First-principles data

the Σ73 (11 -3 4)[11-2] symmetric tilt grain boundary in bcc Ta | r2SCAN (remark: not checked against measurements; a lower structure may exist; may depend on the cell's size) | work of separation: 4.47 J m⁻²
(11-20) twin in WC-type MoP | r2SCAN (remark: not checked against measurements) | work of separation: 4.19 J m⁻²
the (112)[1-10] symmetric tilt grain boundary in C11b WSi2 | r2SCAN (remark: not checked against measurements) | work of separation: 3.43 J m⁻²
the Σ3 (22-1)/(001)[1-10] asymmetric tilt grain boundary in fcc Cu | PBEsol (remark: not checked against measurements) | work of separation: 3.03 J m⁻²
the Σ3 (77-5)/(-1 -1 11)[1-10] asymmetric tilt grain boundary in fcc Ir | PBEsol (remark: not checked against measurements) | work of separation: 4.81 J m⁻²
junction of two bcc W(110) electrodes separated by Si at 3.5 atoms per nm², from bottom to top, no twist between close-packed directions | PBEsol (remark: the same calculation in r2SCAN missed its lab check; an idealized interface; the parted faces rebuild) | lowest work of separation over all cuts: 6.21 J m⁻²
Σ7 (111) twist grain boundary in rock-salt TiN | r2SCAN (remark: not checked against measurements) | work of separation: 4.43 J m⁻²
Σ19 (116)[1-10] symmetric tilt grain boundary in diamond-cubic Si | r2SCAN (remark: not checked against measurements; a lower structure may exist; may depend on the cell's size) | work of separation: 2.25 J m⁻²
the C40 NbSi2(0001) / 6.7 O atoms per nm² / C40 NbSi2(0001) junction, listed from the bottom up, close-packed rows parallel | RPBE (remark: the same calculation in r2SCAN missed its lab check; an idealized interface; the parted faces rebuild) | lowest work of separation over all cuts: 1.60 J m⁻²
β-Sn (503)[010] symmetric tilt grain boundary | PBEsol (remark: not checked against measurements; the work of separation may be too high; the cut leaves faces that lie above the crystal's plain ones; may depend on the cell's size; the boundary is a wide layer) | work of separation: 0.89 J m⁻²
Σ11 (113)[1-10] symmetric tilt grain boundary in CsCl-type RuAl | RPBE (remark: not checked against measurements) | work of separation: 3.28 J m⁻²
the Σ27 (115)[1-10] symmetric tilt grain boundary in fluorite CoSi2 | r2SCAN (remark: not checked against measurements; may include another fault beside the boundary; a lower structure may exist) | work of separation: 3.81 J m⁻²